According to rev-vdW-DF2//r2SCAN+rVV10, TaCl5 adsorbed on a full inhibitor layer of aniline (bound by aniline → C6H6N* + ½ H2; 2.7 per nm²) on bare W(110) (1.48 nm² cell) (remark: not checked against measurements) has a molecular adsorption energy (negative if bound) of -1.05 eV.

At the r2SCAN+rVV10 level, (1-ethyl-1,4-cyclohexadiene)(ethylbenzene)ruthenium adsorbed on adsorbate-free amorphous HfO$_2$ (1.19 nm² periodic slab model) (remark: one patch of a glass that a learned potential made) shows a molecular adsorption energy (negative if bound) of -1.74 eV.

At the optB88-vdW//r2SCAN+rVV10 level, MoO2Cl2 adsorbed on a full inhibitor layer of phenylphosphonic acid (bound by PhPO3H2 + OH* → PC6H6O3* + H2O; 3.4 per nm²) on non-crystalline SiO$_2$ with 4.1 surface OH groups per square nanometer (1.45 nm² periodic slab model) (remark: not checked against measurements; one patch of a glass that a learned potential made; the slab has a lower form) shows a molecular adsorption energy (negative if bound) of -1.16 eV.

According to rev-vdW-DF2//r2SCAN+rVV10, MoO2Br2 adsorbed on a full inhibitor layer of butanethiol (bound by BuSH → C4H9S* + ½ H2; 5.9 per nm²) on clean Mo(110) (1.54 nm² periodic slab model) (remark: not checked against measurements; it binds more strongly between the inhibitors; the adsorbed precursor is ionized, so this holds only at about one per cell) has a molecular adsorption energy (negative if bound) of -0.68 eV.

At the r2SCAN+rVV10 level, MoCl5 adsorbed on amorphous Al2O3 with 7.2 F per nm² (1.11 nm² cell) (remark: not checked against measurements; includes a rearrangement of the surface; one patch of a glass that a learned potential made; the adsorbed molecule has a nearly broken bond; the slab has a lower form) shows a molecular adsorption energy (negative if bound) of -1.61 eV.

According to RPBE//r2SCAN+rVV10, H2O adsorbed on a full inhibitor layer of butanoic acid (bound by nPrCOOH → C4H7O2* + ½ H2; 6.3 per nm²) on clean Ru(0001) (1.57 nm² periodic slab model) (remark: r2SCAN+rVV10 missed its lab check on layers' densities and losses; includes a rearrangement of the surface) has a molecular adsorption energy (negative if bound) of -0.05 eV.

At the optB88-vdW//r2SCAN+rVV10 level, bis(acetylacetonato)dioxomolybdenum adsorbed on H-capped silicon (100)-(2×1) surface, one H on each atom of the dimers (2.36 nm² periodic slab model) (remark: not checked against measurements) shows a molecular adsorption energy (negative if bound) of -1.01 eV.

At the r2SCAN+rVV10 level, (ethylcyclopentadienyl)(pyrrolyl)ruthenium adsorbed on a full inhibitor layer of aniline (bound by aniline → C6H6N* + ½ H2; 4.5 per nm²), less one molecule per cell, on clean TiN(100) (1.78 nm² periodic slab model) (remark: not checked against measurements) shows a molecular adsorption energy (negative if bound) of -0.62 eV.